- AlN (aluminum nitride), defect pair of a Ge substitutional on Al and a Ca substitutional on Al, charge +1, spin 1/2, about C1 symmetry, nucleus: Al with 4 N at 1.86 to 1.90 Å, 1.9 Å from the atom with the most spin, the higher in isotropic coupling's size of 2 such: HSE06 quadrupole coupling eQVzz/h of ²⁷Al 6.39 MHz, field-gradient asymmetry η 0.60, net spin on the atom (in its Voronoi cell) -0.004 electrons, net s spin on the atom (in its PAW sphere) -0.003 electrons, net p spin on the atom (in its PAW sphere) -0.006 electrons, net d spin on the atom (in its PAW sphere) 0.003 electrons
- α-Al2O3 in R-3c, vanadium (V, which isn't a vacancy) on Al's site, charge 0, spin 1, about C3 symmetry, nucleus: Al with 6 O at 1.85 to 1.97 Å, 2.81 Å from the atom with the most spin, mean of 3 alike: r²SCAN on HSE06 geometries quadrupole coupling eQVzz/h of ²⁷Al 1.61 MHz, net spin on the atom (in its Voronoi cell) 0.002 electrons